Calculated properties

- Cu2GaScSe4 in I-4: PET-OMat-S (machine-learned potential) formation enthalpy -0.71 eV atom⁻¹
- InB$_7$N$_8$ in Cmm2: PET-MAD-S 1.6+D3(BJ) (machine-learned potential) formation enthalpy -0.87 eV atom⁻¹
- SnPtS2Se2 in C2/m: optB88-vdW (remark: doubtful: it includes the strain energy of another functional's geometry) formation enthalpy -0.46 eV atom⁻¹
- GeSiCSn in P3m1: DFT-r2SCAN (remark: doubtful: it includes the strain energy of another functional's geometry) formation enthalpy 0.54 eV atom⁻¹